C11H20Cl2GeN2 (#9) by r2SCAN+rVV10 -> mean Bader basin volume (N) 10.6 Å³, mean Bader basin volume (H) 6.5 Å³, mean Bader basin volume (Ge) 23.3 Å³, mean Bader basin volume (C) 9.2 Å³, mean Bader basin volume (Cl) 33.0 Å³
TlAgTcCl6 (#163) by r2SCAN+rVV10 -> mean Bader basin volume (Tl) 31.5 Å³, mean Bader basin volume (Ag) 20.0 Å³, mean Bader basin volume (Tc) 12.5 Å³, mean Bader basin volume (Cl) 30.3 Å³
Ba2AgHfS5 (#36) by r2SCAN+rVV10 -> mean Bader basin volume (Ag) 20.9 Å³, mean Bader basin volume (Ba) 25.3 Å³, mean Bader basin volume (Hf) 12.7 Å³, mean Bader basin volume (S) 27.9 Å³
NaOsO4 (#88) by r2SCAN -> mean Bader basin volume (Na) 8.5 Å³, mean Bader basin volume (Os) 11.6 Å³, mean Bader basin volume (O) 15.4 Å³
Y2PdPt3Si4 (#115) by r2SCAN -> mean Bader basin volume (Y) 14.9 Å³, mean Bader basin volume (Pd) 18.7 Å³, mean Bader basin volume (Pt) 24.8 Å³, mean Bader basin volume (Si) 12.1 Å³
Ba2Sr6Ir (#225) by r2SCAN -> mean Bader basin volume (Ba) 55.2 Å³, mean Bader basin volume (Sr) 49.4 Å³, mean Bader basin volume (Ir) 63.5 Å³
AgInGeSe4 (#82) by r2SCAN+rVV10 -> mean Bader basin volume (Ag) 23.3 Å³, mean Bader basin volume (In) 21.1 Å³, mean Bader basin volume (Ge) 15.9 Å³, mean Bader basin volume (Se) 32.7 Å³
BiCu2O2(PO4) (Pnma) by r2SCAN+U -> mean Bader basin volume (Bi) 18.9 Å³, mean Bader basin volume (Cu) 9.9 Å³, mean Bader basin volume (P) 2.8 Å³, mean Bader basin volume (O) 13.0 Å³
Cs2(OH)Br (#11) by r2SCAN+rVV10 -> mean Bader basin volume (Cs) 38.6 Å³, mean Bader basin volume (O) 20.4 Å³, mean Bader basin volume (H) 4.4 Å³, mean Bader basin volume (Br) 44.9 Å³
CaLa3VO8 (Cmcm) by r2SCAN -> mean Bader basin volume (Ca) 13.1 Å³, mean Bader basin volume (La) 19.0 Å³, mean Bader basin volume (V) 7.6 Å³, mean Bader basin volume (O) 15.8 Å³
SrPdCuAl5 (#44) by r2SCAN -> mean Bader basin volume (Sr) 18.8 Å³, mean Bader basin volume (Pd) 34.1 Å³, mean Bader basin volume (Cu) 27.4 Å³, mean Bader basin volume (Al) 13.3 Å³
Ca2InBiN (P4/mmm) by r2SCAN -> mean Bader basin volume (Ca) 13.9 Å³, mean Bader basin volume (In) 23.9 Å³, mean Bader basin volume (Bi) 45.3 Å³, mean Bader basin volume (N) 16.9 Å³
K3Cr2Cl7 (#139) by r2SCAN+U+rVV10 -> mean Bader basin volume (K) 21.7 Å³, mean Bader basin volume (Cr) 10.7 Å³, mean Bader basin volume (Cl) 30.5 Å³
ScMgCuGa (F-43m) by r2SCAN -> mean Bader basin volume (Sc) 11.8 Å³, mean Bader basin volume (Mg) 5.9 Å³, mean Bader basin volume (Cu) 22.8 Å³, mean Bader basin volume (Ga) 27.2 Å³
Li3Co4O8 (R-3m) by r2SCAN+U -> mean Bader basin volume (Li) 2.9 Å³, mean Bader basin volume (Co) 7.0 Å³, mean Bader basin volume (O) 11.5 Å³
NiCo2Se4 (Fd-3m) by r2SCAN -> mean Bader basin volume (Ni) 13.9 Å³, mean Bader basin volume (Co) 10.2 Å³, mean Bader basin volume (Se) 21.1 Å³
AgHg2I5 (#1) by r2SCAN+rVV10 -> mean Bader basin volume (Ag) 24.7 Å³, mean Bader basin volume (Hg) 26.6 Å³, mean Bader basin volume (I) 46.1 Å³
Nb3Au2 (#139) by r2SCAN -> mean Bader basin volume (Nb) 15.9 Å³, mean Bader basin volume (Au) 20.0 Å³
CaAg2As2 (#139) by r2SCAN -> mean Bader basin volume (Ca) 14.8 Å³, mean Bader basin volume (Ag) 19.9 Å³, mean Bader basin volume (As) 25.5 Å³
CsRbSnTeS2 (#12) by r2SCAN+rVV10 -> mean Bader basin volume (Cs) 40.4 Å³, mean Bader basin volume (Rb) 29.9 Å³, mean Bader basin volume (Sn) 21.0 Å³, mean Bader basin volume (Te) 54.5 Å³, mean Bader basin volume (S) 38.2 Å³
Au8SnSb2 (#2) by r2SCAN -> mean Bader basin volume (Au) 21.1 Å³, mean Bader basin volume (Sn) 18.2 Å³, mean Bader basin volume (Sb) 21.3 Å³
tetragonal tungsten disilicide (#139) by r2SCAN -> mean Bader basin volume (W) 15.2 Å³, mean Bader basin volume (Si) 12.5 Å³
Cs3Rb2KF6 (C2/m) by r2SCAN -> mean Bader basin volume (Cs) 34.8 Å³, mean Bader basin volume (Rb) 26.6 Å³, mean Bader basin volume (K) 20.8 Å³, mean Bader basin volume (F) 18.3 Å³
BaSr3Pd8 (#160) by r2SCAN -> mean Bader basin volume (Ba) 23.2 Å³, mean Bader basin volume (Sr) 17.8 Å³, mean Bader basin volume (Pd) 21.2 Å³
IrPd2Pt3 (C2/m) by r2SCAN -> mean Bader basin volume (Ir) 15.1 Å³, mean Bader basin volume (Pd) 13.9 Å³, mean Bader basin volume (Pt) 15.5 Å³
Mg2CuGa2 (#12) by r2SCAN -> mean Bader basin volume (Mg) 6.9 Å³, mean Bader basin volume (Cu) 20.4 Å³, mean Bader basin volume (Ga) 26.8 Å³
Ti6RhPd5 (#71) by r2SCAN -> mean Bader basin volume (Ti) 10.6 Å³, mean Bader basin volume (Rh) 20.5 Å³, mean Bader basin volume (Pd) 19.9 Å³
MgInF3 (C2/m) by r2SCAN+rVV10 -> mean Bader basin volume (Mg) 4.4 Å³, mean Bader basin volume (In) 29.7 Å³, mean Bader basin volume (F) 15.0 Å³
LaYCu10 (#47) by r2SCAN -> mean Bader basin volume (La) 20.9 Å³, mean Bader basin volume (Y) 15.2 Å³, mean Bader basin volume (Cu) 14.4 Å³
VW2Al8 (C2/m) by r2SCAN -> mean Bader basin volume (V) 14.8 Å³, mean Bader basin volume (W) 32.3 Å³, mean Bader basin volume (Al) 10.4 Å³
La2AuAlSe5 (#36) by r2SCAN+rVV10 -> mean Bader basin volume (La) 21.6 Å³, mean Bader basin volume (Au) 23.5 Å³, mean Bader basin volume (Al) 6.1 Å³, mean Bader basin volume (Se) 30.2 Å³
Ag2Au4Sn3 (#12) by r2SCAN -> mean Bader basin volume (Ag) 17.7 Å³, mean Bader basin volume (Au) 23.9 Å³, mean Bader basin volume (Sn) 23.2 Å³